According to rev-vdW-DF2, Ti(N(CH3)2) adsorbed on Al-terminated Al3Ti(110) precovered with 8.6 C per nm² (1.4 nm² cell) (remark: the surface itself rearranges; the layer rearranges into a lower form than its reference; the layer has a lower arrangement that the search missed; may include a further rebuilding of the surface) has a nearest surface Al distance from adsorbate Ti of 2.60 Å, a shortest bond between an Ti atom of the adsorbate and an Ti atom of the surface of 3.15 Å, a nearest surface Al distance from adsorbate N of 1.96 Å, a Ti–N bond length in the adsorbate of 2.14 Å and a C–N bond length in the adsorbate of 1.48 Å.
At the rev-vdW-DF2 level, TiCpCl3 adsorbed on Al-terminated γ-TiAl(110) precovered with 6.6 H per nm² (simulation cell of 1.37 nm² in the surface plane) (remark: the layer rearranges into a lower form than its reference) shows a nearest surface Al distance from adsorbate Ti of 2.88 Å, a nearest surface Al distance from adsorbate Cl of 2.27 Å, a max. Ti-C bond length (adsorbate) of 2.42 Å, an intra-adsorbate C–C bond length of 1.42 Å and a max. Ti-Cl bond length (adsorbate) of 2.66 Å.